Simulation summary

When KPdIn [F-43m] (at 4.5 GPa) is calculated with MS2, the near-Fermi-level density of states (DOS, window half-width ≈ 0.2 eV) is 0.502 states/eV per atom.